Computed values

Within DFT (r2SCAN), the (101) surface of La2N2Se in C2/c (ending in La over N2Se, from the bulk band edges) is found to have an IP of 2.5 eV.
BaCu₂SnSe₄ (0 1 1) in #40 (Se-terminated, with Ba₂Se₂ beneath, from the bulk band edges) was studied in r2SCAN+rVV10, where its IP equals 4.2 eV.
The (100) surface of Zn2SeS in P-4m2 (ending in ZnSe over ZnS, from the bulk band edges) was studied in DFT (r2SCAN), where its IP equals 6.1 eV.
Within r2SCAN+rVV10, TlI (1 1 1) in #63 (Tl-terminated, with I beneath, from the bulk band edges) is found to have an IP of 5.6 eV. In experiments on TlI (Cmcm), the ionisation energy is 5.6 eV (p-type).
Within DFT (r2SCAN), gamma-Cu₂V₂O₇ (1 -1 0) (Cu₂O-terminated, with 3 O beneath, from the bulk band edges) is found to have an IP of 7.3 eV.
CaTi2O4-type MgCr₂O₄ (0 0 1) (O-terminated, with Cr beneath, from the bulk band edges) was studied in hybrid DFT (HSE06), where its IP equals 6.8 eV.
Fe₁₁O₁₂ (0 1 0) in #2 (terminated by 0.5 Fe (out of Fe₄O₃), with Fe₃O₄, Fe₄O₃ and O beneath, from the bulk band edges) was studied in r2SCAN+U, where its IP equals 4.2 eV.
The (010) surface of SrCaCo(PO4)2 in P-1 (ending in O over O (out of PO), half a plane of O, P (out of PO) and Co, from the bulk band edges) was studied in hybrid DFT (HSE06), where its IP equals 7.5 eV.
Within r2SCAN+rVV10, MgSnAsP (0 1 0) in #9 (SnAsP-terminated, with Mg beneath, from the bulk band edges) is found to have an IP of 5.5 eV.
Within DFT (r2SCAN), rosiaite-type SrSb₂O₆ (10-11) (O-terminated, with O and Sb beneath, from the bulk band edges) is found to have an IP of 7.9 eV.
Ca₃IrO₆ (11-20) in #148 (terminated by half a layer of O, with Ca, 2 O, Ca, 2 O, 2 Ir, 2 O, Ca, 2 O, Ca, 2 O and 2 Ca beneath, from the bulk band edges) was studied in DFT (r2SCAN), where its IP equals 5.1 eV.
Within r2SCAN+rVV10, Ba₃P₂S₈ (10-11) in #164 (terminated by 2 S, with Ba beneath, from the bulk band edges) is found to have an IP of 5.5 eV.
Within hybrid DFT (HSE06), the (1-10) surface of AuSc3O6 in P-1 (ending in half a plane of O over O, from the bulk band edges) is found to have an IP of 8.0 eV.
Zr₃WN₆ (1 3 0) in #36 (N-terminated, with Zr and N beneath, from the bulk band edges) was studied in DFT (r2SCAN), where its IP equals 5.1 eV.
ZrP₂S₈ (0 0 1) in #118 (S-terminated, with half a layer of S, P and S beneath, from the bulk band edges) was studied in r2SCAN+rVV10, where its IP equals 6.3 eV.
Within DFT (r2SCAN), Sn₂P₂S₆ (0 0 1) in #14 (S-terminated, with Sn beneath, from the bulk band edges) is found to have an IP of 5.9 eV.
Zn₂TiO₄ (0 0 1) in #95 (terminated by half a layer of Zn, with O beneath, from the bulk band edges) was studied in DFT (r2SCAN), where its IP equals 6.4 eV.
Within r2SCAN+rVV10, Ag₂FeSnSe₄ (1 1 0) in #31 (FeSe-terminated, with Se beneath, from the bulk band edges) is found to have an IP of 5.2 eV.
ordered Mg₀.₂₅Zn₀.₇₅O (1 1 -1) in #8 (Zn₂O₂-terminated, with MgZnO₂ beneath, from the bulk band edges) was studied in hybrid DFT (HSE06), where its IP equals 7.1 eV.
The (201) surface of LaS2 in Pnma (ending in S over S and 2 S, from the bulk band edges) was studied in hybrid DFT (HSE06), where its IP equals 5.2 eV.
Within hybrid DFT (HSE06), gamma-Y₂Si₂O₇ (0 1 0) (O-terminated, with O and Y beneath, from the bulk band edges) is found to have an IP of 8.0 eV.
Within r2SCAN+U+rVV10, the (0 0 1) facet of lindbergite (MnC₂O₄·2H₂O) (terminated by 2 O, with CH₂ beneath, from the bulk band edges) is found to have an IP of 6.9 eV.
The (10-1) surface of Li3Ba2NbN4 in C2/c (ending in Ba over N, from the bulk band edges) was studied in DFT (r2SCAN), where its IP equals 2.0 eV.
Within DFT (r2SCAN), Cu₂ZnO₄ (1 1 1) in #227 (terminated by half a layer of Cu, with O beneath, from the bulk band edges) is found to have an IP of 6.3 eV.
CsBa₂Cr₂F₁₁ (1 0 3) in #139 (terminated by half a layer of F, with 2 F beneath, from the bulk band edges) was studied in hybrid DFT (HSE06), where its IP equals 7.7 eV.
Within hybrid DFT (HSE06), the (010) surface of Sb3AsS6 in Pmc21 (ending in S over Sb, S, S and Sb, from the bulk band edges) is found to have an IP of 6.2 eV.
Within DFT (r2SCAN), wurtz-stannite Cu₂FeSiS₄ (1 2 0) (CuS-terminated, with SiS and CuS beneath, from the bulk band edges) is found to have an IP of 5.3 eV.
Within hybrid DFT (HSE06), BaCa(BO₃)F (0 1 0) in #8 (O-terminated, with CaF beneath, from the bulk band edges) is found to have an IP of 6.6 eV.
Ba₃(BO₃)₂ (0001) in #167 (BO₃-terminated, with 3 Ba beneath, from the bulk band edges) was studied in DFT (r2SCAN), where its IP equals 4.4 eV.
Within DFT (r2SCAN), marcasite-type RuTe₂ (1 0 1) in #58 (Te-terminated, with Ru beneath, from the bulk band edges) is found to have an IP of 4.7 eV.
BaSrZn₂O₂Se₂ (10-10) in #156 (terminated by half a layer of Zn₂O₂, with SrSe beneath, from the bulk band edges) was studied in hybrid DFT (HSE06), where its IP equals 5.3 eV.
Within hybrid DFT (HSE06), ordered In₀.₂Al₀.₈Sb (0 1 0) in #44 (AlSb-terminated, with AlSb and InSb beneath, from the bulk band edges) is found to have an IP of 5.1 eV.